Crystal	Case	Method	Remark	Ground-state Bader charge of Ga [e]	net Bader charge of the core-ionized gallium atom, core-hole charge included [e]
GaN(10-10) (clean surface)	surface Ga atom (bonded to 3 N, and to O of the adsorbate; level with the adsorbate-free surface's top heavy atom; Ga-N 1.85 to 1.98 Å, Ga-adsorbate O 1.89 Å) beside reacted hexafluoroacetylacetone (enol) (split into C5HF6O2 (on Ga and N) and H (on N)), coverage 1.01 per nm²	r²SCAN on r²SCAN+rVV10 geometries	other products may be lower	1.69	2.02